Task: estimate the PBE result for WGeO₄ (space group No. 52) ((010) in-plane biaxial strain of -1%).
Answer: me* 1.84 m₀

Q: What does LDA give for tetragonal copper(I) sulfide (uniaxial strain ε = -1% along [110])?
A: The me* is 0.25 m₀.

Q: What does LDA give for SnSi₂C₃ (space group No. 119) (+2.4% biaxial strain in (001), no Poisson relaxation)?
A: The me* is 0.28 m₀.

Task: estimate the LDA result for MgZnO₂ (space group No. 156) (+3% biaxial strain in (0001), no Poisson relaxation).
Answer: me* 0.25 m₀

Q: What does r2SCAN+D3(BJ) give for InGaSe2 (space group P3m1) (+1.5% biaxial strain in the (0001) plane, other dimensions held)?
A: The me* is 0.12 m₀.

Task: estimate the optB88-vdW result for In₃GaTe₂S₂ (space group No. 156) ((0001) in-plane biaxial strain of -0.75%).
Answer: me* 0.08 m₀

Task: estimate the rev-vdW-DF2 result for ScGe2SbSe5 (space group P3m1) (remark: doubtful).
Answer: me* 0.58 m₀

Q: What does GLLB-SC give for α-Ga₄GeO₈ (space group No. 12)?
A: The me* is 0.31 m₀.

Task: estimate the rev-vdW-DF2 result for MoW3Te8 (space group Imm2) (-1.5% uniaxial strain along [001]) (remark: doubtful).
Answer: me* 0.44 m₀

Q: What does PBE give for In₃Al₂As₅ (space group No. 44)?
A: The me* is 0.04 m₀.

Task: estimate the r2SCAN result for In₃AlN₄ (space group No. 6) (uniaxial strain ε = -2% along [100]).
Answer: me* 0.11 m₀

Q: What does PBE give for double perovskite Ba₂CaMoO₆ (+3% biaxial strain in (001), no Poisson relaxation)?
A: The me* is 0.94 m₀.